First-principles data

non-crystalline InGaZnO4, Zn atom (neighbours O at 2.01, 2.03, 2.06 and 2.09 Å; H at 1.90 Å; nearest metal Zn at 2.86 Å; 1.9 Å from the defect) at an O vacancy holding one H (charge +1; as H on metal; the missing O was bonded to 1 In, 2 Ga and 1 Zn; nearest metals Zn at 2.0 Å, Ga at 2.2 Å, In at 2.3 Å, Zn at 3.3 Å and Ga at 3.4 Å) by LAK on r²SCAN geometries (remark: such values missed their lab check; a learned potential made the glass; includes a lasting rearrangement of the glass) => ⁶⁷Zn quadrupole coupling constant (C_Q) 13.6 MHz, EFG asymmetry parameter η 0.65
amorphous multicomponent oxide with In, Ga and Zn cations in a mole ratio of 2:1:1, Zn atom (bonded to 4 O; 2.77 Å from the defect) at interstitial H (charge +1; as a hydroxyl; nearest metals Ga at 2.3 Å, Zn at 2.5 Å, In at 2.7 Å, Ga at 2.7 Å and Zn at 2.8 Å) by HSE06 on r²SCAN geometries (remark: such values missed their lab check; a learned potential made the glass) => ⁶⁷Zn quadrupole coupling constant (C_Q) -31.3 MHz
amorphous multicomponent oxide with In, Ga and Zn cations in a mole ratio of 4:2:3, Zn atom (bonded to 4 O at 1.89 to 2.09 Å), pristine structure from quench run 6 by HSE06 on r²SCAN geometries (remark: such values missed their lab check; a learned potential made the glass) => ⁶⁷Zn quadrupole coupling constant (C_Q) 20.2 MHz
amorphous multicomponent oxide with In, Ga and Zn cations in a mole ratio of 5:1:6, Zn atom (with a share of the trapped electrons; neighbours O at 1.97, 2.01 and 2.03 Å; nearest metal In at 2.56 Å; 4.76 Å from the defect) at interstitial H (charge -1; as a hydroxyl; nearest metals In at 2.2 Å, Zn at 2.4 Å, Zn at 2.5 Å, In at 2.5 Å and In at 2.9 Å) by HSE06 on r²SCAN geometries (remark: such values missed their lab check; a learned potential made the glass; metals trap two of the electrons, and in HSE06 such forms are almost never as stable as charge +1; includes a lasting rearrangement of the glass) => ⁶⁷Zn quadrupole coupling constant (C_Q) 16.9 MHz, EFG asymmetry parameter η 0.73
amorphous In-Zn oxide (In:Zn = 1:3), Zn atom (bonded to 4 O at 1.97 to 1.98 Å), defect-free, quenched sample 1 by HSE06 on r²SCAN geometries (remark: such values missed their lab check; a learned potential made the glass) => ⁶⁷Zn quadrupole coupling constant (C_Q) 18.2 MHz
amorphous Ga-Zn oxide (Ga:Zn = 1:2), Zn atom (bonded to 4 O; 3.39 Å from the defect) at an O vacancy (charge 0; the missing O was bonded to 2 Ga and 1 Zn; nearest metals Ga at 1.6 Å, Ga at 1.6 Å, Zn at 2.9 Å, Zn at 3.4 Å and Zn at 3.4 Å) by r²SCAN (remark: such values missed their lab check; a learned potential made the glass; includes a lasting rearrangement of the glass) => ⁶⁷Zn quadrupole coupling constant (C_Q) 17.1 MHz, EFG asymmetry parameter η 0.55
amorphous multicomponent oxide with In, Ga and Zn cations in a mole ratio of 3:1:2, Zn atom (bonded to 4 O; 3.54 Å from the defect) at an O vacancy holding one H (charge +1; as H on metal; the missing O was bonded to 2 In, 1 Ga and 1 Zn; nearest metals Zn at 2.0 Å, In at 2.1 Å, Ga at 2.3 Å, In at 2.5 Å and Zn at 3.2 Å) by HSE06 on r²SCAN geometries (remark: such values missed their lab check; a learned potential made the glass) => ⁶⁷Zn quadrupole coupling constant (C_Q) 25.0 MHz
amorphous In-Zn-O with In:Zn = 1:5, Zn atom (bonded to 4 O at 1.90 to 1.98 Å), pristine structure from quench run 1 by r²SCAN with semicore states (remark: such values missed their lab check; a learned potential made the glass) => ⁶⁷Zn quadrupole coupling constant (C_Q) 16.5 MHz
amorphous multicomponent oxide with In, Ga and Zn cations in a mole ratio of 1:3:6, Zn atom (bonded to 4 O; 3.36 Å from the defect) at an O vacancy (charge +2; the missing O was bonded to 1 Ga and 3 Zn; nearest metals Zn at 2.2 Å, Ga at 2.5 Å, Zn at 2.6 Å, Zn at 2.7 Å and Zn at 3.4 Å) by r²SCAN (remark: such values missed their lab check; a learned potential made the glass) => ⁶⁷Zn quadrupole coupling constant (C_Q) 37.4 MHz, EFG asymmetry parameter η 0.79
amorphous multicomponent oxide with In, Ga and Zn cations in a mole ratio of 1:1:4, Zn atom (bonded to 3 O; to 4 O without the defect; 1.82 Å from the defect) at an O vacancy (charge 0; the missing O was bonded to 4 Zn; nearest metals Zn at 1.7 Å, Zn at 1.8 Å, Zn at 2.0 Å, Zn at 2.1 Å and Zn at 2.8 Å) by r²SCAN (remark: such values missed their lab check; a learned potential made the glass) => ⁶⁷Zn quadrupole coupling constant (C_Q) 18.0 MHz, EFG asymmetry parameter η 0.43
amorphous Ga-Zn-O with Ga:Zn = 1:5, Zn atom (bonded to 4 O; 3.12 Å from the defect) at interstitial H (charge -1; as a hydroxyl; nearest metals Zn at 2.4 Å, Zn at 2.4 Å, Zn at 2.6 Å, Zn at 2.6 Å and Zn at 2.7 Å) by r²SCAN (remark: such values missed their lab check; a learned potential made the glass; metals trap two of the electrons, and in HSE06 such forms are almost never as stable as charge +1; includes a lasting rearrangement of the glass) => ⁶⁷Zn quadrupole coupling constant (C_Q) 23.8 MHz, EFG asymmetry parameter η 0.78
amorphous multicomponent oxide with In, Ga and Zn cations in a mole ratio of 2:1:3, Zn atom (bonded to 5 O; 2.26 Å from the defect) at interstitial H (charge +1; as a hydroxyl; nearest metals Zn at 2.3 Å, Zn at 2.4 Å, Ga at 2.5 Å, In at 2.9 Å and In at 2.9 Å) by HSE06 on r²SCAN geometries (remark: such values missed their lab check; a learned potential made the glass) => ⁶⁷Zn quadrupole coupling constant (C_Q) 22.7 MHz
amorphous multicomponent oxide with In, Ga and Zn cations in a mole ratio of 1:3:2, Zn atom (bonded to 4 O at 1.90 to 2.17 Å), pristine structure from quench run 7 by r²SCAN with semicore states (remark: such values missed their lab check; a learned potential made the glass) => ⁶⁷Zn quadrupole coupling constant (C_Q) -29.6 MHz
amorphous In-Zn oxide (In:Zn = 1:1), Zn atom (bonded to 5 O at 1.97 to 2.26 Å), defect-free, quenched sample 4 by LAK on r²SCAN geometries (remark: such values missed their lab check; a learned potential made the glass) => ⁶⁷Zn quadrupole coupling constant (C_Q) 29.0 MHz
amorphous In-Ga-Zn oxide (In:Ga:Zn = 2:1:2), Zn atom (bonded to 5 O at 1.94 to 2.47 Å), defect-free, quenched sample 1 by LAK on r²SCAN geometries (remark: such values missed their lab check; a learned potential made the glass) => ⁶⁷Zn quadrupole coupling constant (C_Q) 44.6 MHz
amorphous multicomponent oxide with In, Ga and Zn cations in a mole ratio of 3:1:1, Zn atom (bonded to 5 O; to 4 O without the defect; 2.97 Å from the defect) at interstitial H (charge -1; as a hydroxyl; nearest metals Ga at 2.4 Å, Zn at 2.7 Å, Ga at 2.8 Å, Zn at 2.8 Å and Zn at 3.0 Å) by LAK on r²SCAN geometries (remark: such values missed their lab check; a learned potential made the glass; it may ionize in a larger cell; metals trap two of the electrons, and in HSE06 such forms are almost never as stable as charge +1; includes a lasting rearrangement of the glass) => ⁶⁷Zn quadrupole coupling constant (C_Q) 26.2 MHz
amorphous multicomponent oxide with In, Ga and Zn cations in a mole ratio of 1:2:1, Zn atom (bonded to 3 O; to 4 O without the defect; 2.06 Å from the defect) at an O vacancy holding two H (charge +2; as one H on metal and a hydroxyl; the missing O was bonded to 1 Ga and 3 Zn; nearest metals Zn at 1.8 Å, Zn at 1.9 Å, Zn at 2.1 Å, Ga at 2.4 Å and In at 3.4 Å) by HSE06 on r²SCAN geometries (remark: such values missed their lab check; a learned potential made the glass; the sign means little, as η is near 1) => ⁶⁷Zn quadrupole coupling constant (C_Q) -41.5 MHz
amorphous In-Zn-O with In:Zn = 5:1, Zn atom (bonded to 4 O; 2.37 Å from the defect) at interstitial H (charge -1; as a hydroxyl; nearest metals Zn at 2.4 Å, Zn at 2.5 Å, In at 2.7 Å, In at 2.7 Å and In at 3.5 Å) by LAK on r²SCAN geometries (remark: such values missed their lab check; a learned potential made the glass; it may ionize in a larger cell; metals trap two of the electrons, and in HSE06 such forms are almost never as stable as charge +1; includes a lasting rearrangement of the glass) => ⁶⁷Zn quadrupole coupling constant (C_Q) -15.4 MHz
amorphous In-Zn-O with In:Zn = 1:2, Zn atom (bonded to 4 O; to 5 O without the defect; 2.43 Å from the defect) at an O vacancy (charge +2; the missing O was bonded to 3 In and 2 Zn; nearest metals Zn at 2.2 Å, In at 2.4 Å, In at 2.4 Å, Zn at 2.4 Å and In at 2.6 Å) by LAK on r²SCAN geometries (remark: such values missed their lab check; a learned potential made the glass) => ⁶⁷Zn quadrupole coupling constant (C_Q) 20.4 MHz
amorphous multicomponent oxide with In, Ga and Zn cations in a mole ratio of 2:3:1, Zn atom (bonded to 4 O; 2.24 Å from the defect) at an O vacancy holding one H (charge +1; as H on metal; the missing O was bonded to 1 In, 2 Ga and 1 Zn; nearest metals Ga at 2.0 Å, Ga at 2.2 Å, Zn at 2.2 Å, In at 2.6 Å and Ga at 2.9 Å) by r²SCAN (remark: such values missed their lab check; a learned potential made the glass; includes a lasting rearrangement of the glass) => ⁶⁷Zn quadrupole coupling constant (C_Q) -28.7 MHz, EFG asymmetry parameter η 0.34